DFT results

Formula	Symmetry	System	expt.	Functional	Remark	Result
Ba4RhO6	R-3c	-	-	r²SCAN	-	single-axis rms displacement u_rms (Ba, 298 K) 0.090 angstrom; single-axis rms displacement u_rms (Rh, 298 K) 0.066 angstrom; single-axis rms displacement u_rms (O, 298 K) 0.094 angstrom
hexagonal Nd(OH)3	-	-	-	r²SCAN	-	lattice vibrational free energy at 50 K 160 meV atom⁻¹; lattice vibrational free energy at 100 K 158 meV atom⁻¹; lattice vibrational free energy at 200 K 151 meV atom⁻¹; lattice vibrational free energy at 298 K 138 meV atom⁻¹; lattice vibrational free energy at 600 K 66 meV atom⁻¹; lattice vibrational free energy at 1000 K -76 meV atom⁻¹
Mg14ZnIn	P4/mmm	-	-	r²SCAN	-	unscreened plasma energy ħω_pl 7.3 eV; Fermi-surface rms of the electron group velocity 1.06 ×10⁶ m/s; logarithmic average phonon frequency ω_log 16 meV; root-mean-square phonon energy ħω_2 weighted by electron–phonon coupling 20 meV; λ⟨ω²⟩ 140 meV²; median phonon energy weighted by α²F(ω)/ω 18 meV
NH4Ni(HCO2)Cl2	C2/c	-	-	r2SCAN+U+rVV10	-	formation energy per atom -0.87 eV per atom
MoBr3	P63/mcm	-	-	r2SCAN+U+rVV10	-	average on-site harmonic force constant for molybdenum 209 N/m; average on-site harmonic force constant for bromine 88 N/m
Nd2Zn6Ge3	P-62m	holes	-	r2SCAN+SOC	The undoped crystal's own electrons and holes change the coefficient by 10 μV/K or more up to 10²⁰ per cm³ at 300 K, up to 10²¹ at 600 K and up to 10²¹ at 900 K, and the second set's often at heavier doping and lower temperature too. Those values, of which some even have their sign reversed, hang on the overlap, and on giving electrons and holes the same relaxation time. r2SCAN can close a real gap	900 K Seebeck coefficient when doped to 1e+18 carriers per cubic centimeter -9 μV/K; 900 K Seebeck coefficient when doped to 1e+19 carriers per cubic centimeter -8 μV/K; 900 K Seebeck coefficient when doped to 1e+20 carriers per cubic centimeter -4 μV/K; 900 K Seebeck coefficient when doped to 1e+21 carriers per cubic centimeter 37 μV/K
YScSe3	Pnma	at 300 K	-	r²SCAN	-	lattice thermal conductivity 1.7 W/m·K; isotopically pure lattice thermal conductivity 1.7 W/m·K; lattice thermal conductivity κL for 100 nm grains 1.4 W/m·K; phonon thermal diffusivity 1.0 mm²/s; isochoric volumetric heat capacity 1.62 MJ/(m³ K); heat-capacity-weighted phonon–phonon linewidth in per cent of frequency 2.2
CoAl2Cr3S8	R3m	at 600 K	-	r²SCAN	-	frequency at which the normalised accumulated lattice thermal conductivity for 100 nm crystallites reaches 50% 79 cm-1; frequency at which the normalised accumulated lattice thermal conductivity for 100 nm crystallites reaches 90% 188 cm-1
Li2In2SiS6	Cc	-	-	r²SCAN	-	average on-site harmonic force constant for lithium 31 N/m; average on-site harmonic force constant for indium 158 N/m; average on-site harmonic force constant for silicon 331 N/m; average on-site harmonic force constant for sulfur 142 N/m
Mg3Ga2Se6	R3	at 300 K	-	r2SCAN+rVV10	-	median mean free path (MFP) of heat-conducting phonons 82 nm; κ-weighted median phonon speed 1.8 km s⁻¹; median τph (heat carriers) 40 ps
LiNbO3-type ZnSnO3	R3c	-	band gap = 3.4 eV	r²SCAN	-	calculated minimum direct band gap 2.00 eV; calculated Eg^SOC 1.99 eV
Cu2HgSnTeS3	Cm	negative charge carriers (e⁻)	-	r2SCAN+SOC	The undoped crystal's own electrons and holes change the coefficient by 10 μV/K or more up to 10¹⁸ per cm³ at 300 K, up to 10¹⁹ at 600 K and up to 10²⁰ at 900 K, and the second set's often at heavier doping and lower temperature too. Those values hang on the gap, and on giving electrons and holes the same relaxation time. r2SCAN usually makes a gap too narrow. HSE06 gives these bands a gap of 0.51 eV	300 K Seebeck coefficient when doped to 1e+18 carriers per cubic centimeter -70 μV/K; 300 K Seebeck coefficient when doped to 1e+19 carriers per cubic centimeter -83 μV/K; 300 K Seebeck coefficient when doped to 1e+20 carriers per cubic centimeter -45 μV/K